{"formula": "Mg(OH)2", "sg": "Pmn21", "xc": "PBE", "net magnetic moment μ [Bohr magnetons per atom]": 0.0}
{"formula": "TlCdI3", "sg": "Pnma", "xc": "r2SCAN", "shear modulus [GPa]": 8, "Young modulus [GPa]": 21}
{"formula": "MnIr(CN)3", "sg": "Cmcm", "xc": "r2SCAN", "net magnetic moment μ [Bohr magnetons per atom]": 0.0}
{"formula": "Ag2PbS2", "sg": "P-3m1", "xc": "HSE06", "volume [Å³ per atom]": 22}
{"formula": "CeFeSnH2", "sg": "Cmcm", "xc": "r2SCAN", "E_form [eV/atom]": -0.4}
{"formula": "MnFeTaO6", "sg": "P-421m", "case": "transition: Néel", "xc": "r2SCAN fit to orders, Monte Carlo", "T_N from exchange constants fitted to spin-configuration energies [K]": 298}
{"formula": "Rb3SBr", "sg": "R3c", "xc": "r2SCAN", "net magnetic moment μ [Bohr magnetons per atom]": 0.0}
{"formula": "NbNi5Te2", "sg": "I4/mmm", "xc": "r2SCAN+rVV10", "mass density [g/cm^3]": 7.99, "formation energy ΔE_cp relative to the most competing phases [meV/atom]": 99, "cohesive energy per atom [eV/atom]": 4.70, "DOS at E_F [per eV per atom]": 0.64}